First-principles data

[HSE06] WLi2O4 [P2/c, monoclinic]: formation energy = -2.2 eV per atom [measured: WLi2O4 (hexagonal, R-3): formation enthalpy -1603.7 kJ/mol (298 K)]
[PBE] Nb5Pd4P4 [I4/m]: formation energy = -0.8 eV per atom
[r2SCAN] Ni4LaP3 [P4/mmm, tetragonal]: formation energy = -0.8 eV per atom
[r²SCAN+rVV10] PdGeS [Pca2_1, orthorhombic]: formation energy = -0.5 eV per atom